Crystal & Symmetry & Case & Theory & Remark & Result \\
\hline
titanium dichloride (TiCl$_{2}$) & C2/m & 2D sheet, number of layers: 1 & r²SCAN+D3(BJ) & - & calculated band-gap energy 0.4 eV \\
La$_{6}$Pd$_{3}$PtGe$_{4}$ & C2 & - & DFT-HSE06 & - & calculated band-gap energy 0.0 eV \\
4H-SnS2 & P63mc & Pb substituting for Sn, 1 in 8 & DFT-HSE06 & doubtful: it includes the strain energy of another functional's geometry & substitution energy 1.5 eV \\
Na2PtTe2 & Cmc21 & (100) surface, 7.8 Å film & HSE12s & - & calculated band-gap energy 1.7 eV \\
HgVO$_{3}$ & P$\bar{1}$ & - & rev-vdW-DF2 & doubtful & electron effective mass m* 1.48 mₑ \\
Mn$_{2}$Rh$_{2}$CoIrSi$_{2}$ & P$\bar{4}$m2 & - & DFT-r2SCAN & - & crystallographic density D$_{x}$ 10.15 g/cm^3; mean distance to the closest neighbouring atom 2.528 Å; mean nearest-neighbour (NN) distance of cobalt for a coordination number of 8 2.520 Å; mean nearest-neighbour (NN) distance of iridium for a coordination number of 8 2.578 Å \\
Ti3TaRu3Co & P4mm & - & DFT-PBEsol & - & cell length a 3.046 Å; c 12.19 Å \\
Co3Ni3Cu4 & P3m1 & - & MACE-MPA-0 (machine-learned potential) & - & formation energy 0.0 eV per atom \\